bare Cu(111), reaction RuCpEt(CO)2 → Ru(C5H5)Et(CO)* + CO* (RuCpEt(CO)2 = dicarbonyl(cyclopentadienyl)(ethyl)ruthenium) at a full inhibitor layer of butanethiol (bound by BuSH → C4H9S* + ½ H2; 6.1 per nm²), 1.48 nm² cell by optB88-vdW//r²SCAN+rVV10 (remark: not checked against measurements; a surface atom is drawn up, over an unknown barrier; from a constrained structure, not a true saddle; its electronic state is in doubt) → apparent barrier (transition state vs. separated reactants) 3.10 eV, E_TS − E_IS, with the adsorbed state as initial state (IS) 3.65 eV, TS energy on the inhibited surface relative to that on the uninhibited surface, each at its best site 3.33 eV
w-CoO(0001) with a bridging OH density of 5.7 × 10¹⁴ cm⁻² (Co native oxide model), reaction Ru(tmm)(CO)3 → Ru(tmm)(CO)2* + CO (Ru(tmm)(CO)3 = tricarbonyl(trimethylenemethane)ruthenium) at a full inhibitor layer of 3-hexyne (bound by hexyne + H* → C6H11*; 2.8 per nm²), less one molecule per cell,, 1.40 nm² cell by HSE06-D3(BJ)//r²SCAN+rVV10 (remark: not checked against measurements; an unconfirmed saddle) → apparent barrier (transition state vs. separated reactants) 1.61 eV, E_TS − E_IS, with the adsorbed state as initial state (IS) 2.28 eV, TS energy on the inhibited surface relative to that on the uninhibited surface, each at its best site 0.42 eV
clean W(110), reaction [C4H9S]* + Ru(EtCp)2 → EtCp* + [C4H9S]Ru(EtCp) (Ru(EtCp)2 = bis(ethylcyclopentadienyl)ruthenium) at a full inhibitor layer of butanethiol (bound by BuSH → C4H9S* + ½ H2; 6.1 per nm²), 1.48 nm² cell by rev-vdW-DF2//r²SCAN+rVV10 (remark: not checked against measurements; an inhibitor lifts off the surface, over an unknown barrier; from a constrained structure, not a true saddle; its electronic state is in doubt) → apparent barrier (transition state vs. separated reactants) 8.00 eV, E_TS − E_IS, with the adsorbed state as initial state (IS) 8.40 eV
hydroxylated hexagonal La₂O₃(0001) (10.0 OH/nm²), reaction O-H* + MoO2Cl2 → O-MoOCl2(OH)*, 1.20 nm² cell by rev-vdW-DF2//r²SCAN+rVV10 (remark: r2SCAN+rVV10 missed its lab check on barriers; a higher saddle may lie on the way; other bonds change too; the saddle may be that of another motion; the slab has a lower form; the surface has many forms, and lower ones may exist) → apparent barrier (transition state vs. separated reactants) -1.88 eV
amorphous SiO2 with 4.1 OH per nm², reaction O-[C6H15Si]* + Ru(EtCp)2 → O-Ru(EtCp)* + [C6H15Si]EtCp (Ru(EtCp)2 = bis(ethylcyclopentadienyl)ruthenium) at a full inhibitor layer of (tert-butyl)(dimethylamino)dimethylsilane (bound by SiMe2(tBu)(NMe2) + H* → SiC6H15* + C2H7N; 2.1 per nm²), 1.45 nm² cell by ωB97M-V//r²SCAN+rVV10 (remark: not checked against measurements; from a constrained structure, not a true saddle; one patch of a glass that a learned potential made; the slab has a lower form) → apparent barrier (transition state vs. separated reactants) 5.37 eV, E_TS − E_IS, with the adsorbed state as initial state (IS) 6.31 eV
clean Ru(0001), reaction C2H5S* + H2 → C2H6S + H* at a full inhibitor layer of diethyl sulfide (bound by Et2S → C2H5S* + C2H5*; 2.5 per nm²), 1.57 nm² cell by r²SCAN+rVV10 (remark: this method missed its lab check on layers' densities and losses; the reference surface relaxed to a lower form) → apparent barrier (transition state vs. separated reactants) 0.85 eV, ΔE, separated reactants → adsorbed products 0.75 eV, ΔE_r for non-interacting reactants going to non-interacting products 1.74 eV, by-product desorption energy 0.99 eV
bare TiN(100), reaction [C4H9S]* + CCTBA → [C4H9S]Co2(CO)5(C6H10)* + CO (CCTBA = dicobalt hexacarbonyl tert-butylacetylene) at a full inhibitor layer of butanethiol (bound by BuSH → C4H9S* + ½ H2; 5.6 per nm²), 1.78 nm² cell by r²SCAN+rVV10 (remark: not checked against measurements; from a constrained structure, not a true saddle; the reference layer relaxed to a lower form) → apparent barrier (transition state vs. separated reactants) 5.66 eV
a-Al₂O₃ (F coverage: 7.2 nm⁻²), reaction [C6H6N]H* + Hf(NMe2)4 → [C6H6N]Hf(NMe2)3* + HNMe2 (Hf(NMe2)4 = tetrakis(dimethylamido)hafnium) at a full inhibitor layer of aniline (bound by aniline → aniline*; 0.9 per nm²), 1.11 nm² cell by r²SCAN+rVV10 (remark: not checked against measurements; an unconfirmed saddle; one patch of a glass that a learned potential made; the slab has a lower form) → apparent barrier (transition state vs. separated reactants) -1.02 eV, E_TS − E_IS, with the adsorbed state as initial state (IS) 0.59 eV